Calculated properties

| formula | space group | theory | atomic volume [Å^3/atom] |
|---|---|---|---|
| K2SiP2 | Ibam, #72 | r²SCAN+rVV10 | 26.6 |
| Rb2Ge2Si2O7 | R-3m, #166 | r²SCAN+rVV10 | 16.1 |